Computed values

According to DD-r2SCAN, an interstitial Ti atom (Ti_i) in monoclinic HfO2 (lowest-energy configuration for each charge state) (remark: the spin is unsure; not checked against measurements) has a relaxation volume (charge state +2, electron reservoir at the VBM) of 5.9 Å3, a ΔV_rel (q = +2, E_F = E_C) of 8.4 Å3, a linear strain dependence of the formation energy under in-plane biaxial tension on (001), defect charge +2, Fermi level pinned at the valence band edge of -114 meV/% and a formation energy change per unit tensile strain under [100] uniaxial stress, q = +2, E_F at the valence band maximum of 59 meV/%. At the DFT-HSE06 level, the O-H pair (O_N–H_i) in wurtzite GaN (lowest-energy configuration for each charge state) (remark: the pair may not be bound; not checked against measurements) shows a relaxation volume (charge state +2, electron reservoir at the VBM) of 5.5 Å3, a ΔV_rel (q = +2, E_F = E_C) of 17.7 Å3, a linear strain dependence of the formation energy under in-plane biaxial tension on (001), defect charge +2, Fermi level pinned at the valence band edge of -142 meV/%, a strain sensitivity of the defect formation energy under [100] uniaxial tensile stress, signed minimum over orientations (q = +2, Fermi level at VBM) of -80 meV/% and a max ∂E_form/∂ε for [100] uniaxial stress, tension positive, maximum taken over orientations, charge state q = +2, ε_F = VBM of -30 meV/%. At the DFT-r2SCAN level, an interstitial Mg atom (Mg_i) in ZnGaInO4 in P2/m, monoclinic (no cation disorder, lowest-energy geometry found on the diffusion pathway) (remark: not checked against measurements) shows a relaxation volume (charge state +2, electron reservoir at the VBM) of 20.2 Å3 and a ΔV_rel (q = +2, E_F = E_C) of 26.5 Å3. At the DFT-r2SCAN level, substitutional Co on the Nb site (CoNb) in NbSi2 in P6222, hexagonal (remark: it's magnetic in only some functionals) shows a relaxation volume in a 243-site supercell of -7.2 Å3, a separation between the defect atom and its nearest Si neighbour of 2.54 Å, a Bader charge on the Co point-defect atom of -0.01 e and a μ_Co of the defect atom (local, > 0 if aligned with the cell moment) of 1.00 Bohr magnetons. According to DD-r2SCAN, substitutional Tc on the Si site (TcSi) in 4H-SiC (lowest-energy configuration for each charge state) (remark: not checked against measurements) has a relaxation volume (charge state -1, electron reservoir at the VBM) of 7.0 Å3, a ΔV_rel (q = -1, E_F = E_C) of 6.5 Å3, a linear strain dependence of the formation energy under in-plane biaxial tension on (001), defect charge -1, Fermi level pinned at the valence band edge of -156 meV/% and a formation energy change per unit tensile strain under [100] uniaxial stress, q = -1, E_F at the valence band maximum of -62 meV/%. At the DFT-r2SCAN level, the N-H pair (N_O–H_i) in α-quartz SiO2 in P3221, trigonal (lowest-energy configuration for each charge state) (remark: not checked against measurements) shows a relaxation volume ΔV_rel of the 0 charge state of 5.5 Å3, a rate of change of formation energy with (001) in-plane biaxial tensile strain at charge 0 of -28 meV/%, a minimum ∂E_form/∂ε over orientations, uniaxial tension along [100] with lateral relaxation, charge state 0 of -23 meV/% and a rate of change of the formation energy with uniaxial-stress tensile strain along [100], q = 0, highest value over orientations of -5 meV/%. According to DFT-r2SCAN, an interstitial Cl atom (Cl_i) in AlRh in Pm-3m, cubic (most favorable position, Cl surrounded by 2 Al and 4 Rh atoms) (remark: rough, from a coarse k-mesh) has a trace of the relaxation volume tensor of 27.2 Å3. According to RPBE, S on Ti's site in α-Ti in P63/mmc (remark: the same calculation in PBEsol missed its lab check) has a trace of the relaxation volume tensor of -7.1 Å3, a biaxial strain coefficient of the formation energy, (001) plane, tensile strain positive of -7 meV/%, a lowest slope of formation energy vs. tensile strain among defect orientations, uniaxial stress along [100] of -74 meV/% and a rate of change of the formation energy with uniaxial-stress tensile strain along [100], highest value over orientations of 142 meV/%. At the DFT-r2SCAN level, interstitial H diffusion in NiSi in Pnma, orthorhombic (highest-energy TS for 3D migration, H coordination: 1 Ni + 3 Si) (remark: rough, from a coarse k-mesh) shows a trace of the relaxation volume tensor of 3.3 Å3. At the DFT-r2SCAN level, interstitial Si (Si_i) in CoSi in P213, cubic (with one Co atom displaced off-site) shows a relaxation volume in a 216-site supercell of 20.8 Å3, a separation between the defect atom and its nearest Co neighbour of 2.04 Å and a Bader charge on the Si point-defect atom of 0.73 e. According to DFT-HSE06, an As antisite on the In site (AsIn) in CuAu-type In0.5Ga0.5As (ordered phase of the alloy, minimum-energy defect configuration at each q) (remark: not checked against measurements) has a relaxation volume (charge state +2, electron reservoir at the VBM) of -2.4 Å3, a ΔV_rel (q = +2, E_F = E_C) of 30.9 Å3, a linear strain dependence of the formation energy under in-plane biaxial tension on (001), defect charge +2, Fermi level pinned at the valence band edge of -75 meV/% and a dE_f/dε under uniaxial stress ∥ [100] (tetragonal setting, tensile ε > 0, charge state +2, E_F = E_VBM) of -37 meV/%. At the DFT-PBEsol level, the As-vacancy pair (AsSi–VSi) in fluorite-type NiSi2 (in the most stable geometry along its diffusion pathway) (remark: not checked against measurements) shows a trace of the relaxation volume tensor of -5.6 Å3. At the DFT-r2SCAN level, substitutional W on the Al site (WAl) in ZrAl3 in I4/mmm, tetragonal (4e sublattice of Al, Strukturbericht D0_23) shows a relaxation volume in a 200-site supercell of 0.6 Å3, a separation between the defect atom and its nearest Al neighbour of 2.86 Å, an off-center displacement of the W defect atom of 0.09 Å and a Bader charge on the W point-defect atom of -1.53 e. According to RPBE, a monovacancy (VRh) in face-centered cubic Rh (remark: the same calculation in PBEsol missed its lab check) has a trace of the relaxation volume tensor of -4.9 Å3, a biaxial strain coefficient of the formation energy, (111) plane, tensile strain positive of 108 meV/% and a ∂E_form/∂ε for [100] uniaxial loading with free lateral relaxation, tensile strain positive of 29 meV/%. At the DFT-HSE06 level, substitutional Ru (RuSi) in diamond cubic Si in Fd-3m, cubic (lowest-energy configuration for each charge state) shows a relaxation volume ΔV_rel of the 0 charge state of -3.0 Å3, a rate of change of formation energy with (001) in-plane biaxial tensile strain at charge 0 of 23 meV/% and a strain derivative of the defect formation energy under uniaxial tension along [110], charge state 0 of 11 meV/%. According to DFT-HSE06, interstitial Cu in zinc-blende GaP in F-43m (in the lowest form on its migration path) (remark: not checked against measurements) has a relaxation volume (charge state +1, electron reservoir at the VBM) of 9.3 Å3 and a ΔV_rel (q = +1, E_F = E_C) of 6.0 Å3. At the DFT-r2SCAN level, the Ge-H pair (Ge_Al–H_i) in α-Al2O3 in R-3c, rhombohedral (lowest-energy configuration for each charge state) (remark: not checked against measurements) shows a relaxation volume (charge state -2, electron reservoir at the VBM) of 18.6 Å3, a ΔV_rel (q = -2, E_F = E_C) of 2.7 Å3, a linear strain dependence of the formation energy under in-plane biaxial tension on (001), defect charge -2, Fermi level pinned at the valence band edge of -691 meV/% and a formation energy change per unit tensile strain under [100] uniaxial stress, q = -2, E_F at the valence band maximum of -244 meV/%. At the DD-r2SCAN level, substitutional Ni on the Ge site (NiGe) in rutile GeO2 (lowest-energy configuration for each charge state) (remark: not checked against measurements) shows a relaxation volume ΔV_rel of the 0 charge state of -2.1 Å3, a rate of change of formation energy with (001) in-plane biaxial tensile strain at charge 0 of 50 meV/% and a strain derivative of the defect formation energy under uniaxial tension along [100], charge state 0 of 13 meV/%. According to DD-r2SCAN, the P-P pair (PSi–PSi) in beta-Si3N4 in P63/m, hexagonal (lowest-energy configuration for each charge state) (remark: not checked against measurements) has a relaxation volume (charge state -2, electron reservoir at the VBM) of 3.8 Å3, a ΔV_rel (q = -2, E_F = E_C) of -0.7 Å3, a linear strain dependence of the formation energy under in-plane biaxial tension on (001), defect charge -2, Fermi level pinned at the valence band edge of -77 meV/%, a strain sensitivity of the defect formation energy under [100] uniaxial tensile stress, signed minimum over orientations (q = -2, Fermi level at VBM) of -57 meV/% and a max ∂E_form/∂ε for [100] uniaxial stress, tension positive, maximum taken over orientations, charge state q = -2, ε_F = VBM of 20 meV/%. According to DFT-r2SCAN, substitutional Si on the In site (SiIn) in bixbyite In2O3 in Ia-3, cubic (lowest-energy configuration for each charge state) (remark: not checked against measurements) has a relaxation volume (charge state +1, electron reservoir at the VBM) of -15.7 Å3, a ΔV_rel (q = +1, E_F = E_C) of -10.3 Å3, a linear strain dependence of the formation energy under in-plane biaxial tension on (001), defect charge +1, Fermi level pinned at the valence band edge of 166 meV/%, a strain sensitivity of the defect formation energy under [110] uniaxial tensile stress, signed minimum over orientations (q = +1, Fermi level at VBM) of 37 meV/% and a max ∂E_form/∂ε for [110] uniaxial stress, tension positive, maximum taken over orientations, charge state q = +1, ε_F = VBM of 76 meV/%. According to DFT-PBEsol, an interstitial H atom (H_i) in anatase TiO2 in I41/amd, tetragonal (in the most stable geometry along its diffusion pathway) (remark: a rival form or path lies close; not checked against measurements) has a relaxation volume (charge state +1, electron reservoir at the VBM) of 2.8 Å3 and a ΔV_rel (q = +1, E_F = E_C) of 1.6 Å3. According to DFT-HSE06, Ni on Zn's site in wurtzite ZnO in P63mc (in its lowest form at each charge) (remark: not checked against measurements) has a relaxation volume (charge state +1, electron reservoir at the VBM) of 0.2 Å3, a ΔV_rel (q = +1, E_F = E_C) of 2.8 Å3, a linear strain dependence of the formation energy under in-plane biaxial tension on (001), defect charge +1, Fermi level pinned at the valence band edge of -16 meV/% and a formation energy change per unit tensile strain under [100] uniaxial stress, q = +1, E_F at the valence band maximum of -4 meV/%. According to DFT-r2SCAN, interstitial Na in C in Fd-3m (in the lowest form on its migration path) (remark: this method missed its lab check) has a relaxation volume (charge state +1, electron reservoir at the VBM) of 14.1 Å3 and a ΔV_rel (q = +1, E_F = E_C) of 14.9 Å3. According to DFT-PBEsol, Au on Ni's site in Ni in Fm-3m (remark: the same calculation in RPBE missed its lab check) has a trace of the relaxation volume tensor of 7.2 Å3, a biaxial strain coefficient of the formation energy, (111) plane, tensile strain positive of -145 meV/% and a ∂E_form/∂ε for [100] uniaxial loading with free lateral relaxation, tensile strain positive of -28 meV/%. At the DD-r2SCAN level, Zn on Al's site next to a vacancy of N in wurtzite AlN in P63mc (in its lowest form at each charge) (remark: not checked against measurements) shows a relaxation volume (charge state +2, electron reservoir at the VBM) of 10.0 Å3, a ΔV_rel (q = +2, E_F = E_C) of 24.1 Å3, a linear strain dependence of the formation energy under in-plane biaxial tension on (001), defect charge +2, Fermi level pinned at the valence band edge of -37 meV/%, a strain sensitivity of the defect formation energy under [100] uniaxial tensile stress, signed minimum over orientations (q = +2, Fermi level at VBM) of -28 meV/% and a max ∂E_form/∂ε for [100] uniaxial stress, tension positive, maximum taken over orientations, charge state q = +2, ε_F = VBM of -6 meV/%. According to DFT-HSE06, substitutional Fe on the La site (FeLa) in A-type La2O3 (lowest-energy configuration for each charge state) (remark: not checked against measurements) has a relaxation volume (charge state +1, electron reservoir at the VBM) of -1.5 Å3 and a ΔV_rel (q = +1, E_F = E_C) of -0.7 Å3. At the DFT-r2SCAN level, an Al vacancy defect (VAl) in Al3Ru2 in I4/mmm, tetragonal (4-fold Wyckoff position with 4mm site symmetry) shows a relaxation volume in a 125-site supercell of -6.2 Å3. According to DFT-HSE06, interstitial Pd in monoclinic ZrO2 in P21/c (in the lowest form on its migration path) (remark: not checked against measurements) has a relaxation volume ΔV_rel of the 0 charge state of 8.8 Å3. According to DFT-r2SCAN, interstitial Ar diffusion in Al2Cu in I4/mcm, tetragonal (at the highest saddle for diffusion along [001], Ar next to 8 Al, host Al displaced off the lattice sites) (remark: rough, from a coarse k-mesh) has a trace of the relaxation volume tensor of 35.3 Å3. According to DFT-r2SCAN, Mn on Ga's site in zinc-blende GaAs in F-43m (in its lowest form at each charge) has a relaxation volume (charge state -1, electron reservoir at the VBM) of 3.4 Å3, a ΔV_rel (q = -1, E_F = E_C) of -14.3 Å3, a linear strain dependence of the formation energy under in-plane biaxial tension on (001), defect charge -1, Fermi level pinned at the valence band edge of -18 meV/% and a formation energy change per unit tensile strain under [110] uniaxial stress, q = -1, E_F at the valence band maximum of -9 meV/%. At the DFT-r2SCAN level, interstitial Ti (Ti_i) in Ti5Si3 in P63/mcm, hexagonal (interstitial void site, not a split interstitial, lowest-energy configuration found) shows a relaxation volume in a 144-site supercell of 15.7 Å3 and a local magnetic moment on the Ti interstitial atom of 0.95 Bohr magnetons. At the DFT-HSE06 level, interstitial Cr in HfZrO4 in Pc (an ordered alloy, in the lowest form on its migration path) (remark: a rival form or path lies close; not checked against measurements) shows a relaxation volume ΔV_rel of the 0 charge state of 11.0 Å3.